Relaxed structures from a DFT study of an N vacancy near the interface of amorphous Al2O3 on amorphous Si3N4

They can include metastable forms and reference structures, such as a clean host or a free molecule. Learned potentials proposed many of the starting structures, and made any amorphous part.

A periodic cell (Al52N71O78Si54, charge +3), relaxed in HSE06:
255
Lattice="11 0 0 0 11 0 0 0 22.616" pbc="T T T"
N 6.535 2.662 0.237
Si 0.868 6.172 0.183
O 0.131 4.698 0.276
N 4.523 4.862 0.258
N 10.781 1.896 0.468
N 0.129 10.231 0.472
O 0.01 7.51 0.617
Si 5.989 4.23 0.745
Si 10.143 8.876 0.678
Al 2.018 9.85 0.724
N 2.34 3.171 0.801
Al 8.901 2.375 1.015
O 8.461 0.623 1.084
Si 3.219 1.697 1.082
N 2.197 5.999 1.208
Si 3.164 4.598 1.273
N 6.677 9.451 1.3
N 2.048 0.55 1.355
Si 3.297 7.291 1.382
Si 0.393 0.638 1.547
N 8.787 6.062 1.644
N 2.452 8.642 2.012
Si 7.912 10.399 1.984
N 9.312 9.157 2.197
N 6.458 4.688 2.309
N 4.699 7.038 2.37
N 4.184 1.79 2.526
Si 5.831 8.414 2.476
Si 8.691 7.476 2.626
N 8.858 3.185 2.694
Si 8.17 4.76 2.651
N 3.74 4.454 2.936
Si 5.124 5.478 3.141
N 4.771 9.617 3.096
N 0 0.31 3.181
N 7.106 7.565 3.264
Si 4.535 0.312 3.38
Si 3.129 9.199 3.468
N 8.137 10.832 3.644
Si 3.454 2.935 3.714
Si 9.756 10.193 3.688
N 1.757 2.505 3.959
N 9.6 7.308 3.992
N 2.898 10.929 3.969
Si 1.375 0.86 4.142
N 0.368 4.931 4.094
Si 8.889 3.14 4.447
N 8.439 5.058 4.404
N 5.621 0.723 4.567
Si 10.184 5.868 4.654
Si 7.212 6.489 4.668
N 5.696 5.688 4.755
Si 7.238 0.485 4.986
Si 0.741 3.591 4.964
N 2.726 8.754 5.095
N 10.088 9.524 5.192
N 7.685 2.237 5.273
N 4.072 2.806 5.342
N 10.266 2.8 5.474
Si 9.349 8.005 5.606
N 1.222 0.208 5.724
Si 2.762 10.413 5.722
N 7.638 7.536 5.923
Si 4.937 1.43 5.952
N 10.252 6.688 6.189
N 7.238 10.341 6.32
Si 5.209 5.552 6.407
Si 10.902 10.437 6.412
N 1.519 3.727 6.495
Si 2.925 7.776 6.464
N 3.872 0.296 6.636
Si 3.188 3.459 6.691
N 4.625 7.259 6.681
Si 7.208 2.946 6.816
N 9.755 0.534 7.037
N 3.795 4.978 7.032
Si 7.187 8.699 7.065
N 6.102 1.664 7.191
Si 10.061 2.195 7.177
N 6.298 4.414 7.236
N 1.827 6.706 7.224
Si 8.385 10.713 7.543
Si 0.147 6.488 7.572
N 8.809 9.002 7.626
N 0.445 9.421 7.645
N 3.156 9.012 7.742
N 8.651 2.92 7.807
N 3.527 2.539 8.109
Si 0.897 3.925 8.132
Si 3.554 0.85 8.241
Si 2.942 5.842 8.248
Si 4.549 8.035 8.201
N 0.283 2.378 8.457
N 10.7 5.056 8.463
N 6.18 8.454 8.521
Si 10.155 8.85 8.633
Si 1.826 9.656 8.637
N 2.067 0.323 8.809
Si 6.292 1.138 8.841
N 7.63 0.054 9.039
Si 6.058 4.1 9.025
N 10.65 7.346 8.962
N 2.164 4.594 9.062
N 3.81 6.929 9.347
N 4.795 0.51 9.385
Si 8.316 3.285 9.474
N 6.728 2.588 9.559
Si 3.283 3.433 9.592
N 7.523 4.851 9.563
Si 1.2 1.536 9.682
N 4.677 4.342 9.979
Si 10.591 6.016 9.958
N 9.911 9.786 9.977
Si 6.186 8.453 10.274
N 1.607 9.146 10.258
Si 8.385 10.338 10.442
N 2.361 2.444 10.619
Al 3.073 8.125 10.7
N 9.368 3.093 10.809
O 6.298 6.765 10.827
N 4.694 9.12 10.807
Si 7.672 5.761 10.902
O 9.234 6.166 10.942
Si 4.587 10.86 10.95
N 0.274 0.84 10.962
Si 0.302 10.052 10.956
Al 4.59 5.809 11.062
O 0.737 5.91 11.058
N 7.463 9.063 11.192
Si 9.842 1.616 11.56
N 8.651 0.452 11.665
O 3.258 0.111 11.932
O 3.45 6.907 11.933
N 5.676 0.434 12.134
Al 2.647 1.765 12.316
Al 9.231 4.037 12.405
O 7.654 4.993 12.431
O 10.997 9.6 12.431
O 4.959 5.161 12.803
Al 0.939 5.801 12.764
Al 7.354 0.314 12.891
Al 7.28 8.472 12.973
O 3.98 2.766 13.096
O 9.811 2.345 13.175
O 10.559 4.726 13.265
Al 5.343 1.759 13.439
O 1.978 4.44 13.353
Al 4.725 10.249 13.401
O 6.145 7.245 13.47
Al 4.284 7.266 13.479
O 1.415 1.711 13.71
O 1.143 7.188 13.713
Al 9.921 9.727 13.707
Al 6.477 5.496 13.813
O 8.862 8.272 13.793
O 7.075 1.783 13.928
Al 0.612 3.37 13.915
Al 3.668 4.403 13.938
O 3.911 8.87 13.916
O 6.601 9.854 13.907
O 8.73 10.911 14.244
O 4.486 0.589 14.503
Al 8.788 1.72 14.82
O 3.799 6.166 14.776
O 0.248 9.855 14.903
Al 0.976 0.531 15.034
Al 0.865 8.193 15.014
O 7.84 5.971 15.089
O 5.936 4.281 15.164
Al 8.806 7.417 15.377
O 8.727 3.429 15.496
Al 7.441 10.262 15.552
O 10.486 1.263 15.707
O 0.53 3.597 15.699
O 3.368 3.684 15.674
O 10.51 7.37 15.957
O 2.302 0.129 16.113
Al 4.216 0.263 16.208
Al 7.442 4.569 16.177
Al 3.094 6.765 16.237
O 2.167 8.268 16.21
O 8.101 8.768 16.328
O 8.142 0.857 16.415
Al 4.929 3.461 16.5
O 6.007 10.655 16.506
Al 10.042 3.577 16.645
Al 1.955 3.929 16.696
O 1.762 5.686 16.67
O 4.871 1.758 16.897
Al 0.157 6.286 17.19
Al 9.881 0.801 17.337
Al 6.607 1.309 17.279
Al 2.282 9.712 17.261
O 6.815 3.181 17.369
O 9.768 5.18 17.404
O 6.799 5.659 17.587
O 4.159 6.817 17.643
O 3.929 10.113 17.599
O 9.572 2.477 17.955
O 4.549 4.155 18.11
O 9.472 10.219 18.136
Al 5.844 6.958 18.228
Al 8.179 8.928 18.18
O 1.489 3.407 18.329
O 6.366 8.595 18.328
O 0.443 0.788 18.371
O 1.28 9.252 18.606
Al 5.416 10.107 18.556
Al 6.309 4.3 18.743
O 6.719 0.39 18.834
O 0.697 6.425 18.855
O 8.935 7.46 18.858
Al 9.226 5.756 19.338
Al 3.641 6.201 19.261
Al 10.943 10.28 19.296
Al 1.454 1.903 19.397
Al 9.192 3.145 19.495
Al 3.991 3.364 19.636
O 7.907 4.467 19.631
O 3.247 1.775 19.704
O 10.33 4.423 19.822
Al 1.077 4.792 19.937
O 5.34 6.155 19.852
Al 1.227 7.812 19.864
O 2.92 4.788 19.98
O 3.04 7.694 19.964
O 4.518 10.143 20.129
Al 7.952 0.304 20.203
O 5.687 3.388 20.217
O 7.935 9.443 20.218
O 8.127 2.098 20.393
O 9.785 0.253 20.491
O 10.832 8.787 20.459
Al 9.183 8.155 20.608
O 1.387 0.507 20.697
Al 3.264 0.279 20.873
O 1.056 3.116 20.952
O 9.107 6.427 21.087
Al 4.073 8.672 21.123
Al 7.251 3.461 21.215
O 1.107 6.315 21.201
O 5.88 8.085 21.493
O 6.721 0.143 21.664
Al 10.943 0.513 21.715
Al 5.302 6.327 21.795
O 2.844 9.734 21.843
Al 7.036 9.296 22.028
O 6.838 5.23 22.18
O 8.829 8.722 22.338
N 4.165 1.123 22.36
Si 5.791 1.28 22.358
O 8.759 3.714 22.372
Al 8.724 5.483 22.517
O 3.869 7.431 22.458
Si 0.83 3.231 22.591

A periodic cell (Al52N71O78Si54, charge +2, net moment 1 μB), relaxed in HSE06:
255
Lattice="11 0 0 0 11 0 0 0 22.616" pbc="T T T"
Si 5.864 1.085 0.176
Si 0.857 6.182 0.179
N 6.614 2.642 0.283
O 0.117 4.714 0.271
N 4.526 4.838 0.27
N 10.748 1.908 0.449
N 0.128 10.236 0.467
O 0 7.518 0.614
Si 10.134 8.889 0.674
Al 2.016 9.879 0.738
N 2.312 3.184 0.799
Si 5.996 4.194 0.759
Al 8.78 2.382 0.974
O 8.509 0.589 1.082
Si 3.211 1.71 1.063
N 2.193 6.008 1.197
Si 3.153 4.598 1.269
N 6.715 9.323 1.296
N 2.021 0.579 1.375
Si 3.292 7.296 1.388
Si 0.357 0.659 1.53
N 8.77 6.059 1.635
N 2.453 8.653 2.015
Si 7.858 10.401 1.966
N 9.298 9.152 2.191
N 6.44 4.69 2.325
N 4.68 7.032 2.393
N 4.152 1.826 2.531
Si 5.832 8.384 2.482
Si 8.152 4.763 2.648
Si 8.674 7.476 2.614
N 8.832 3.185 2.682
N 3.711 4.468 2.947
Si 5.107 5.472 3.149
N 4.789 9.616 3.085
N 10.974 0.317 3.168
Si 4.565 0.33 3.319
N 7.1 7.54 3.288
Si 3.15 9.207 3.46
N 8.107 10.823 3.633
Si 3.429 2.944 3.711
Si 9.732 10.194 3.662
N 2.91 10.938 3.942
N 1.739 2.506 3.962
N 9.602 7.301 3.974
Si 1.369 0.855 4.098
N 0.365 4.927 4.09
Si 8.875 3.139 4.432
N 8.436 5.053 4.407
N 5.609 0.728 4.557
Si 10.18 5.863 4.642
Si 7.206 6.472 4.678
N 5.688 5.676 4.767
Si 7.223 0.48 4.975
Si 0.728 3.586 4.961
N 2.744 8.77 5.097
N 10.069 9.529 5.176
N 7.677 2.233 5.272
N 4.055 2.809 5.342
N 10.25 2.806 5.473
Si 9.352 7.999 5.575
N 1.213 0.209 5.69
Si 2.76 10.44 5.68
Si 4.923 1.431 5.938
N 7.646 7.525 5.929
N 10.26 6.694 6.176
N 7.231 10.339 6.317
Si 5.202 5.547 6.412
Si 10.899 10.438 6.388
N 1.507 3.732 6.495
Si 2.936 7.796 6.469
N 3.857 0.298 6.63
Si 3.176 3.459 6.689
N 4.627 7.255 6.691
Si 7.199 2.94 6.811
N 9.754 0.533 7.031
N 3.787 4.975 7.038
Si 7.193 8.695 7.063
N 6.087 1.663 7.185
Si 10.051 2.196 7.169
N 6.291 4.409 7.242
N 1.832 6.719 7.222
Si 8.38 10.715 7.535
Si 0.15 6.498 7.561
N 8.804 9.011 7.632
N 0.45 9.428 7.63
N 8.64 2.913 7.809
N 3.169 9.006 7.769
N 3.514 2.539 8.11
Si 0.887 3.931 8.129
Si 3.545 0.85 8.235
Si 2.936 5.846 8.246
Si 4.554 8.028 8.213
N 0.272 2.384 8.457
N 10.693 5.068 8.456
N 6.186 8.447 8.525
Si 10.159 8.86 8.62
Si 1.828 9.659 8.632
N 2.058 0.327 8.807
Si 6.283 1.134 8.833
N 7.625 0.057 9.035
Si 6.05 4.093 9.027
N 10.658 7.358 8.952
N 2.155 4.6 9.062
N 4.787 0.507 9.381
N 3.813 6.918 9.357
Si 8.307 3.278 9.475
N 6.719 2.58 9.559
Si 3.273 3.437 9.589
N 7.515 4.842 9.569
Si 1.193 1.541 9.679
Si 10.585 6.03 9.949
N 4.671 4.335 9.984
N 9.914 9.795 9.967
Si 6.191 8.452 10.275
N 1.606 9.15 10.255
Si 8.385 10.339 10.433
N 2.349 2.453 10.619
Al 3.073 8.128 10.697
N 9.361 3.092 10.811
O 6.298 6.764 10.827
N 4.697 9.118 10.804
Si 7.671 5.76 10.9
O 9.224 6.191 10.924
Si 4.583 10.86 10.948
N 0.272 0.843 10.963
Si 0.3 10.055 10.952
Al 4.584 5.813 11.052
O 0.724 5.917 11.057
N 7.469 9.062 11.19
Si 9.839 1.615 11.56
N 8.647 0.452 11.659
O 3.25 0.12 11.914
O 3.445 6.909 11.932
N 5.675 0.431 12.133
Al 2.647 1.768 12.312
Al 9.23 4.022 12.415
O 7.663 4.994 12.432
O 10.985 9.598 12.422
O 4.961 5.173 12.803
Al 0.939 5.805 12.762
Al 7.357 0.318 12.89
Al 7.295 8.471 12.972
O 3.983 2.771 13.091
O 9.804 2.339 13.175
O 10.565 4.718 13.26
Al 5.34 1.758 13.44
O 1.986 4.449 13.354
Al 4.752 10.241 13.41
O 6.157 7.247 13.467
Al 4.295 7.259 13.473
O 1.419 1.715 13.71
O 1.135 7.194 13.708
Al 9.928 9.727 13.712
Al 6.486 5.499 13.816
O 8.869 8.273 13.801
O 7.074 1.784 13.927
Al 0.626 3.376 13.922
Al 3.677 4.408 13.945
O 3.922 8.866 13.902
O 6.612 9.854 13.902
O 8.735 10.914 14.244
O 4.478 0.587 14.495
Al 8.792 1.72 14.833
O 3.807 6.171 14.778
O 0.262 9.86 14.893
Al 0.982 0.536 15.043
Al 0.871 8.195 15.018
O 7.848 5.973 15.089
O 5.939 4.286 15.159
Al 8.809 7.423 15.393
O 8.733 3.43 15.499
Al 7.455 10.267 15.558
O 10.491 1.26 15.713
O 0.538 3.586 15.701
O 3.376 3.687 15.674
O 10.517 7.383 15.96
O 2.311 0.131 16.115
Al 4.229 0.263 16.207
Al 7.445 4.572 16.182
Al 3.094 6.765 16.238
O 2.178 8.276 16.204
O 8.101 8.774 16.334
O 8.149 0.865 16.421
Al 4.936 3.465 16.512
O 6.013 10.673 16.473
O 1.754 5.686 16.635
Al 10.049 3.581 16.654
Al 1.963 3.93 16.702
O 4.87 1.76 16.895
Al 0.163 6.293 17.195
Al 6.606 1.307 17.285
Al 2.297 9.716 17.267
Al 9.892 0.808 17.354
O 6.804 3.189 17.363
O 9.774 5.19 17.384
O 6.792 5.666 17.577
O 4.147 6.818 17.648
O 3.947 10.111 17.595
O 9.578 2.486 17.965
O 4.539 4.156 18.114
O 9.506 10.208 18.106
Al 5.836 6.962 18.227
Al 8.181 8.945 18.206
O 1.493 3.413 18.331
O 6.356 8.597 18.313
O 0.455 0.797 18.381
O 1.296 9.257 18.606
Al 5.411 10.103 18.59
O 6.715 0.379 18.831
Al 6.302 4.317 18.754
O 0.762 6.428 18.838
O 8.956 7.454 18.834
Al 9.193 5.755 19.34
Al 3.64 6.203 19.273
Al 10.948 10.281 19.294
Al 1.465 1.905 19.419
Al 9.193 3.152 19.516
O 7.905 4.463 19.613
O 3.255 1.785 19.71
Al 4.001 3.368 19.661
O 10.331 4.449 19.799
O 5.347 6.144 19.84
Al 1.08 4.798 19.934
Al 1.245 7.816 19.865
O 2.923 4.791 19.996
O 3.055 7.7 19.983
O 4.52 10.146 20.143
O 5.688 3.413 20.216
O 7.954 9.428 20.154
Al 7.911 0.296 20.254
O 8.119 2.084 20.377
O 10.844 8.782 20.446
O 9.778 0.241 20.485
Al 9.195 8.158 20.593
O 1.402 0.522 20.718
Al 3.325 0.326 20.929
O 1.038 3.131 20.945
O 9.084 6.437 21.076
Al 4.083 8.682 21.142
Al 7.212 3.388 21.231
O 1.1 6.326 21.196
O 5.886 8.07 21.463
O 6.749 0.083 21.719
Al 10.937 0.522 21.707
Al 5.311 6.313 21.807
O 2.872 9.754 21.875
Al 7.034 9.273 22.035
O 6.828 5.233 22.2
O 8.774 3.723 22.307
O 8.839 8.742 22.308
N 4.208 1.168 22.393
Al 8.697 5.479 22.499
O 3.894 7.432 22.476
Si 0.802 3.239 22.591

A periodic cell (Al52N71O78Si54, charge +1), relaxed in HSE06:
255
Lattice="11 0 0 0 11 0 0 0 22.616" pbc="T T T"
Si 0.881 6.172 0.143
O 0.146 4.702 0.244
Si 5.933 1.081 0.296
N 6.614 2.668 0.275
N 4.55 4.851 0.27
N 10.775 1.91 0.416
O 0.026 7.504 0.51
N 0.126 10.223 0.451
Si 10.139 8.865 0.719
Al 2.003 9.878 0.739
N 2.345 3.179 0.78
Si 6.017 4.206 0.767
Al 8.858 2.392 0.96
O 8.586 0.616 1.093
Si 3.215 1.693 1.085
N 2.206 6 1.176
Si 3.177 4.598 1.265
N 6.756 9.31 1.317
N 1.999 0.581 1.384
Si 3.293 7.295 1.388
Si 0.322 0.642 1.516
N 8.792 6.036 1.676
Si 7.317 10.885 1.88
N 2.44 8.644 2.01
N 6.45 4.688 2.339
N 9.507 8.955 2.27
N 4.669 7.043 2.398
Si 5.832 8.407 2.463
N 4.134 1.838 2.554
Si 8.648 7.489 2.62
N 8.846 3.158 2.679
Si 8.164 4.736 2.675
N 3.719 4.479 2.951
N 10.903 0.326 3.142
N 4.77 9.638 3.066
Si 5.125 5.492 3.164
Si 4.534 0.341 3.328
N 7.057 7.553 3.272
Si 3.136 9.212 3.447
Si 9.608 10.164 3.538
N 7.988 10.854 3.544
Si 3.408 2.959 3.715
N 2.869 10.945 3.925
N 1.712 2.518 3.958
Si 1.306 0.859 4.06
N 9.29 7.173 4.129
N 0.347 4.978 4.163
Si 8.858 3.098 4.434
N 8.428 4.932 4.462
N 5.565 0.724 4.579
Si 10.099 5.822 4.739
Si 7.285 6.51 4.658
N 5.729 5.696 4.768
Si 7.188 0.457 4.953
Si 0.711 3.596 4.969
N 2.736 8.783 5.096
N 9.955 9.536 5.117
N 7.665 2.191 5.281
N 4.033 2.817 5.347
N 10.245 2.786 5.477
Si 2.713 10.464 5.649
N 1.158 0.203 5.653
Si 9.256 8.026 5.66
Si 4.889 1.435 5.947
N 7.562 7.513 6
N 10.226 6.733 6.226
N 7.192 10.336 6.319
Si 10.838 10.416 6.32
Si 5.22 5.559 6.395
N 1.497 3.737 6.504
Si 2.932 7.812 6.468
N 3.805 0.307 6.627
Si 3.167 3.472 6.692
N 4.616 7.266 6.703
Si 7.184 2.926 6.804
N 9.734 0.522 7.03
N 3.797 4.985 7.03
Si 7.129 8.705 7.085
N 6.055 1.664 7.195
Si 10.04 2.182 7.163
N 6.283 4.398 7.245
N 1.829 6.727 7.221
Si 8.354 10.716 7.52
Si 0.152 6.522 7.578
N 8.78 9.002 7.612
N 0.422 9.425 7.587
N 8.627 2.899 7.81
N 3.153 9.006 7.784
N 3.498 2.542 8.114
Si 0.873 3.939 8.129
Si 3.515 0.851 8.235
Si 2.936 5.849 8.233
Si 4.531 8.031 8.225
N 0.252 2.394 8.461
N 10.689 5.086 8.467
N 6.153 8.468 8.556
Si 10.143 8.868 8.601
Si 1.797 9.662 8.609
N 2.026 0.331 8.802
Si 6.259 1.132 8.834
N 7.6 0.046 9.027
Si 6.038 4.085 9.022
N 10.665 7.381 8.975
N 2.149 4.608 9.056
N 4.761 0.502 9.382
N 3.802 6.915 9.368
Si 8.294 3.27 9.473
N 6.707 2.572 9.568
Si 3.26 3.442 9.587
N 7.503 4.835 9.571
Si 1.174 1.548 9.676
N 9.897 9.812 9.943
N 4.663 4.332 9.986
Si 10.578 6.042 9.955
N 1.588 9.157 10.24
Si 6.172 8.456 10.295
Si 8.37 10.344 10.424
N 2.332 2.461 10.618
Al 3.051 8.131 10.697
N 9.351 3.094 10.811
O 6.289 6.764 10.832
N 4.68 9.117 10.836
Si 7.661 5.756 10.899
O 9.21 6.199 10.924
Si 0.283 10.058 10.935
N 0.26 0.845 10.963
Al 4.569 5.819 11.04
Si 4.566 10.86 10.953
O 0.714 5.918 11.065
N 7.464 9.063 11.194
N 8.633 0.458 11.648
Si 9.829 1.616 11.556
O 3.235 0.129 11.91
O 3.431 6.909 11.934
N 5.669 0.425 12.133
Al 2.647 1.775 12.306
Al 9.229 4.019 12.418
O 7.663 4.99 12.434
O 10.961 9.584 12.399
O 4.96 5.184 12.802
Al 0.943 5.804 12.765
Al 7.356 0.312 12.888
Al 7.308 8.467 12.975
O 3.99 2.771 13.087
O 9.803 2.333 13.172
O 10.569 4.712 13.262
Al 5.34 1.75 13.44
O 1.991 4.449 13.355
Al 4.77 10.228 13.415
Al 4.302 7.249 13.468
O 6.167 7.246 13.469
O 1.427 1.715 13.707
O 1.138 7.196 13.706
Al 9.94 9.719 13.714
Al 6.494 5.499 13.819
O 8.88 8.268 13.806
O 7.076 1.775 13.927
Al 0.634 3.373 13.923
Al 3.684 4.408 13.944
O 3.934 8.856 13.907
O 6.624 9.85 13.901
O 8.748 10.909 14.238
O 4.481 0.579 14.491
Al 8.804 1.711 14.833
O 3.818 6.168 14.78
O 0.289 9.858 14.874
Al 1.004 0.533 15.043
Al 0.891 8.194 15.022
O 7.866 5.971 15.085
O 5.961 4.285 15.154
Al 8.823 7.421 15.403
O 8.752 3.422 15.491
Al 7.478 10.263 15.562
O 10.509 1.251 15.709
O 0.559 3.569 15.7
O 3.398 3.682 15.668
O 10.535 7.388 15.96
O 2.335 0.124 16.112
Al 4.256 0.26 16.209
Al 7.47 4.571 16.182
Al 3.11 6.759 16.244
O 2.203 8.275 16.202
O 8.116 8.77 16.338
O 8.171 0.861 16.421
Al 4.961 3.463 16.51
O 6.034 10.68 16.456
Al 10.067 3.572 16.65
O 1.764 5.677 16.609
Al 1.985 3.923 16.699
O 4.891 1.76 16.891
Al 0.176 6.286 17.187
Al 6.627 1.302 17.287
Al 2.329 9.714 17.269
Al 9.925 0.805 17.358
O 6.829 3.187 17.357
O 9.791 5.183 17.354
O 6.808 5.665 17.569
O 3.978 10.116 17.602
O 4.164 6.814 17.651
O 9.602 2.481 17.965
O 4.568 4.15 18.107
O 9.554 10.193 18.072
Al 5.858 6.962 18.229
Al 8.209 8.946 18.227
O 1.537 3.399 18.325
O 6.372 8.599 18.309
O 0.493 0.795 18.381
O 1.329 9.254 18.599
Al 5.431 10.099 18.62
O 6.73 0.377 18.834
Al 6.328 4.317 18.752
O 0.806 6.427 18.812
O 8.975 7.438 18.833
Al 3.667 6.215 19.288
Al 10.971 10.269 19.279
Al 1.504 1.895 19.437
Al 9.206 5.754 19.368
Al 9.216 3.147 19.521
O 7.93 4.46 19.605
Al 4.032 3.372 19.661
O 3.298 1.787 19.751
O 10.359 4.449 19.774
O 5.376 6.149 19.837
Al 1.112 4.793 19.92
Al 1.272 7.81 19.857
O 2.956 4.791 19.984
O 3.084 7.712 19.987
O 8.004 9.431 20.113
O 5.716 3.421 20.21
O 4.544 10.151 20.164
Al 7.923 0.288 20.283
O 8.135 2.08 20.377
O 10.867 8.773 20.417
O 9.805 0.246 20.457
Al 9.22 8.16 20.61
O 1.437 0.526 20.733
O 1.071 3.132 20.923
Al 3.373 0.329 20.981
O 9.105 6.43 21.087
Al 7.228 3.38 21.243
O 1.141 6.296 21.158
Al 4.111 8.688 21.164
O 5.921 8.075 21.467
Al 10.953 0.501 21.697
O 6.788 0.07 21.758
Al 5.342 6.326 21.826
O 2.887 9.751 21.888
Al 7.07 9.256 22.115
O 6.854 5.253 22.215
O 8.798 3.731 22.294
O 8.86 8.738 22.305
N 4.268 1.099 22.488
Al 8.718 5.486 22.528
O 3.917 7.437 22.48
Si 0.837 3.23 22.572
